First-principles data

When a neutral Ga vacancy defect (9-fold site) in SrRhGa$_6$ (P4/mmm, tetragonal) (32-atom cell, from the pure elements) is calculated with MACE-MPA-0 (machine-learned potential), the formation energy E$_f$ is 1.57 eV.

When LaNiSi$_2$(11$\bar{2}$0) (R$\bar{3}$m, rhombohedral) (5.9 Å film) is calculated with r2SCAN, the average distance from each atom to its closest neighbor is 2.488 Å, the film thickness (nucleus to nucleus) is 4.077 Å and the shortest interatomic distance is 2.271 Å.

We ran LDA on PbGeN6Br2 (Pm, monoclinic) and found that its electron effective mass m* is 0.54 m_e.

When a neutral Ta-on-Sn antisite in Ta$_2$V$_3$Sn (P6$_3$/mmc, hexagonal) (36-atom cell) is calculated with HSE06, the density of electronic states g(E) within roughly 0.4 eV on either side of the Fermi level is 0.757 states/eV per atom.